Simulation summary

Within PBEsol, Mn3AgZn4 [Cmmm] (on the lattice of Mn3CuZn4) is found to have a mean NN distance of 2.543 Å and a mean distance between the silver site and the 12 closest atoms of 2.642 Å. TiSiC2 [Cm] (on the lattice of ZrSiC2) was studied in LDA, where its mean NN distance equals 1.965 Å and its mean radius of the first coordination shell around the titanium site equals 2.210 Å. A 2D slab of ReSeTe was studied in PBEsol, where its mean NN distance equals 2.563 Å, its distance between the outermost atomic planes equals 3.194 Å, its unit cell dimension a equals 3.526 Å and its mean distance between the rhenium site and the 6 closest atoms equals 2.589 Å. wurtzite CuCl [P63mc] was studied in PBEsol, where its mean NN distance equals 2.271 Å, its unit cell dimension a equals 3.709 Å, its c-axis length equals 6.180 Å and its mean distance between the copper site and the 4 closest atoms equals 2.287 Å. Experiment gives it a = 3.91, c = 6.42 Å (high-temperature form, above 412 C). Within PBEsol, monoclinic ZrW2MoN4 [P2/m] (-3% biaxial strain in (001), no Poisson relaxation) is found to have a mean NN distance of 2.138 Å, a minimum first-shell coordination distance d_min of Zr of 2.200 Å and a maximum distance from Zr to its first-shell neighbors of 2.211 Å. Within PBEsol, tetragonal InGaAs2 [P-4m2] (lattice fixed to that of InGaSb2) is found to have a mean NN distance of 2.706 Å and a mean distance between the arsenic site and the 4 closest atoms of 2.736 Å. Within PBEsol, rhombohedral PbTiO3 [R3m] (lattice fixed to that of BaTiO3) is found to have a mean NN distance of 1.986 Å and a mean distance between the lead site and the 12 closest atoms of 2.850 Å. A 2D slab of BaIn2Te4 was studied in r2SCAN, where its mean NN distance equals 3.077 Å, its distance between the outermost atomic planes equals 11.24 Å, its unit cell dimension a equals 4.439 Å and its mean distance between the indium site and the 6 closest atoms equals 3.065 Å.